Computed values

[r²SCAN] BiGaO3 (space group Pmc21): elastic constant (C44) = 48.4 GPa, elastic constant (C55) = 59.4 GPa, elastic constant (C66) = 84.7 GPa
[r²SCAN] Sr2TaO4 (space group I4/mmm): elastic constant (C11) = 295 GPa, elastic constant (C12) = 57.2 GPa, elastic constant (C13) = 91.9 GPa, elastic constant (C33) = 237 GPa, elastic constant (C44) = 56.4 GPa, elastic constant (C66) = 44.3 GPa
[r²SCAN+rVV10] Ca8Bi5As (space group I-4): elastic constant (C16) = -4.4 GPa
[r²SCAN] HfNb3Fe8 (space group P3m1): elastic constant (C11) = 309 GPa, elastic constant (C12) = 106 GPa, elastic constant (C13) = 89.7 GPa, elastic constant (C33) = 312 GPa, elastic constant (C44) = 76.7 GPa, elastic constant (C14) = 1.0 GPa